mBEEF gives orthorhombic Co6FeMn5 (Cmmm, no. 65) an electronic DOS in a window of about ±0.4 eV centered on the Fermi energy of 0.714 states/eV per atom, a spin polarization near EF of 57.31 % and a largest atomic spin magnetic moment of 3.230 Bohr magnetons.
DFT (r2SCAN) gives trigonal Fe4HfZr (P-3m1, no. 164) an electronic DOS in a window of about ±0.4 eV centered on the Fermi energy of 0.516 states/eV per atom, a spin polarization near EF of 3.04 %, a Voigt–Reuss–Hill shear modulus of 87.08 GPa, a Hill-averaged Young's modulus of 216.8 GPa, an elastic stiffness constant C11 of 269.1 GPa and an elastic stiffness constant C12 of 78.76 GPa.
v2-sregTM gives Sn2SbTeSe3 (C2) an electronic DOS in a window of about ±0.4 eV centered on the Fermi energy of 0.338 states/eV per atom.
DFT (PBEsol) gives trigonal Co2FeHf3 (P-3m1, no. 164) (under +4.5% shear between [11-20] and [1-100]) an electronic DOS in a window of about ±0.4 eV centered on the Fermi energy of 0.789 states/eV per atom, a spin polarization near EF of 8.91 %, a largest atomic spin magnetic moment of 0.806 Bohr magnetons, a ΔE vs. the undeformed cell of 6.424 meV/atom and a shear stress σs of 2.998 GPa.
DFT (PBEsol) gives FeCoPd4Pt10 (C2/m) an electronic DOS in a window of about ±0.4 eV centered on the Fermi energy of 1.137 states/eV per atom, a spin polarization near EF of -12.40 % and a largest atomic spin magnetic moment of 3.167 Bohr magnetons.
rev-vdW-DF2 predicts that hexagonal Mo3S8V (P-6m2, no. 187) (ε_biax = -0.75% in the (0001) plane) has an electronic DOS in a window of about ±0.4 eV centered on the Fermi energy of 0.186 states/eV per atom, a spin polarization near EF of -10.72 %, a largest atomic spin magnetic moment of 0.601 Bohr magnetons, a ΔE vs. the undeformed cell of 1.780 meV/atom and an average in-plane stress (tensile positive) of -1.999 GPa.
optB88-vdW predicts that trigonal Nb3S8Ti (P-3m1, no. 164) (ε_biax = -3% in the (0001) plane) has an electronic DOS in a window of about ±0.4 eV centered on the Fermi energy of 0.460 states/eV per atom.
DFT (r2SCAN) predicts that trigonal F6FePt (P-31c, no. 163) (ferromagnetically ordered) has an electronic DOS in a window of about ±0.4 eV centered on the Fermi energy of 0.304 states/eV per atom, a spin polarization near EF of -99.87 % and a largest atomic spin magnetic moment of 3.991 Bohr magnetons.
DFT (r2SCAN) gives orthorhombic Al2Fe2Ir2MnTi (Fmm2, no. 42) (remark: doubtful: the cells may be in different spin or electronic states, so their differences needn't come from the stated change) an electronic DOS in a window of about ±0.4 eV centered on the Fermi energy of 0.597 states/eV per atom and a spin polarization near EF of 15.22 %.
revTPSS predicts that Ta3MoN2 (P-3m1) (P-3m1 order with 25% unlike pairs) has an electronic DOS in a window of about ±0.4 eV centered on the Fermi energy of 0.531 states/eV per atom.
DFT-LDA predicts that rhombohedral Al12CuNi (R-3, no. 148) has an electronic DOS in a window of about ±0.4 eV centered on the Fermi energy of 0.395 states/eV per atom.
DFT (r2SCAN) predicts that tetragonal Co2Ti (I41/amd, no. 141) has an electronic DOS in a window of about ±0.4 eV centered on the Fermi energy of 0.972 states/eV per atom and a largest atomic spin magnetic moment of 0.052 Bohr magnetons.
AM05 predicts that monoclinic CoPd6PtSi8 (Pm, no. 6) has an electronic DOS in a window of about ±0.4 eV centered on the Fermi energy of 0.266 states/eV per atom.
hybrid DFT (HSE06) predicts that VTaSe4 (P2/c) (remark: doubtful: the cells may be in different spin or electronic states, so their differences needn't come from the stated change) has an electronic DOS in a window of about ±0.4 eV centered on the Fermi energy of 0.146 states/eV per atom.
r2SCAN+rVV10 predicts that monoclinic SSc6SiTe4 (C2/m, no. 12) has an electronic DOS in a window of about ±0.4 eV centered on the Fermi energy of 0.498 states/eV per atom.
DFT-LDA predicts that orthorhombic manganese arsenide (MnAs) (Pnma, no. 62) (cell parameters taken from MnP) has an electronic DOS in a window of about ±0.4 eV centered on the Fermi energy of 0.830 states/eV per atom, a spin polarization near EF of -4.45 % and a largest atomic spin magnetic moment of 1.108 Bohr magnetons. When unstrained MnAs (NiAs type, P63/mmc) is measured, the ordered moment is 3.4 μB (for Mn).
DFT (r2SCAN) predicts that hexagonal BaO6Ru2Sr (P63/mmc, no. 194) (P = 6 GPa) has an electronic DOS in a window of about ±0.4 eV centered on the Fermi energy of 0.557 states/eV per atom.
rVV10 predicts that Ta4ZrTe10 (R3m) has an electronic DOS in a window of about ±0.4 eV centered on the Fermi energy of 0.727 states/eV per atom.
DFT (PBEsol) gives tetragonal Cr2NPtW (P4/mmm, no. 123) an electronic DOS in a window of about ±0.4 eV centered on the Fermi energy of 0.935 states/eV per atom, a Voigt–Reuss–Hill shear modulus of 154.0 GPa, a Hill-averaged Young's modulus of 388.7 GPa, a largest atomic spin magnetic moment of 0.988 Bohr magnetons, a Poisson's ratio from the Hill-averaged bulk and shear moduli of 0.262 and a longitudinal acoustic velocity (polycrystalline average) of 5.872 km/s.
vdW-DF3-opt2 gives orthorhombic Cr4HfTi (Pmma, no. 51) (uniaxial strain ∥ [100]: -4.5%) an electronic DOS in a window of about ±0.4 eV centered on the Fermi energy of 0.740 states/eV per atom.
DFT (PBEsol) gives tetragonal NOZr4 (P-421m, no. 113) an electronic DOS in a window of about ±0.4 eV centered on the Fermi energy of 0.487 states/eV per atom and an energy relative to the I41md ordering of 1.831 meV/atom.
DFT (PBEsol) gives tetragonal MnPd (P4/mmm, no. 123) (uniaxial strain ∥ [001]: -0.75%) an electronic DOS in a window of about ±0.4 eV centered on the Fermi energy of 0.503 states/eV per atom, a largest atomic spin magnetic moment of 3.666 Bohr magnetons, a ΔE vs. the undeformed cell of 0.247 meV/atom and a tension-positive uniaxial stress of -0.820 GPa. In experiments on unstrained MnPd (CuAuI type, P4/mmm), the ordered moment is 4.4 μB (for Mn, 298 K, neutron diffraction).
BEEF-vdW predicts that gamma-brass Au9In4 (ε_biax = -1.5% in the (001) plane) has an electronic DOS in a window of about ±0.4 eV centered on the Fermi energy of 0.266 states/eV per atom, a ΔE vs. the undeformed cell of 3.113 meV/atom and an average in-plane stress (tensile positive) of -1.434 GPa.
DFT (r2SCAN) predicts that Sc2Fe2Ge3 (Cmcm) has an electronic DOS in a window of about ±0.4 eV centered on the Fermi energy of 0.554 states/eV per atom, a spin polarization near EF of -29.37 % and a largest atomic spin magnetic moment of 2.655 Bohr magnetons.
DFT (PBEsol) predicts that hexagonal W2Zr (P63/mmc, no. 194) has an electronic DOS in a window of about ±0.4 eV centered on the Fermi energy of 0.584 states/eV per atom, a Voigt–Reuss–Hill shear modulus of 85.76 GPa, a Hill-averaged Young's modulus of 228.3 GPa, an elastic stiffness constant C11 of 358.7 GPa, an elastic stiffness constant C12 of 162.5 GPa and an elastic stiffness constant C13 of 159.0 GPa.
hybrid DFT (HSE06) gives rhombohedral As2GaIn (R-3m, no. 166) an electronic DOS in a window of about ±0.4 eV centered on the Fermi energy of 0.443 states/eV per atom.
DFT-LDA predicts that NiSi2P3 (Cm) has an electronic DOS in a window of about ±0.4 eV centered on the Fermi energy of 0.298 states/eV per atom.
DFT (PBEsol) predicts that tetragonal Au3Ge (I4/mcm, no. 140) (P = 9 GPa) has an electronic DOS in a window of about ±0.4 eV centered on the Fermi energy of 0.372 states/eV per atom.
DFT (PBEsol) gives rhombohedral FeHgLa2O6 (R-3, no. 148) (R-3 configuration, 57% heteroatomic pairs) (remark: doubtful) an electronic DOS in a window of about ±0.4 eV centered on the Fermi energy of 0.400 states/eV per atom, a spin polarization near EF of -87.55 % and a largest atomic spin magnetic moment of 1.745 Bohr magnetons.
DFT (PBEsol) gives triclinic LuP4Sc5Se4 (P-1, no. 2) an electronic DOS in a window of about ±0.4 eV centered on the Fermi energy of 0.418 states/eV per atom.
hybrid DFT (HSE06) gives orthorhombic Co2FeMn3Ni6 (Pmm2, no. 25) (ε_biax = -2% in the (001) plane) an electronic DOS in a window of about ±0.4 eV centered on the Fermi energy of 0.337 states/eV per atom, a spin polarization near EF of -45.37 % and a largest atomic spin magnetic moment of 3.706 Bohr magnetons.
r2SCAN+D3(BJ) predicts that 4Hb-tantalum disulfide (P63/mmc, no. 194) has an electronic DOS in a window of about ±0.4 eV centered on the Fermi energy of 0.504 states/eV per atom.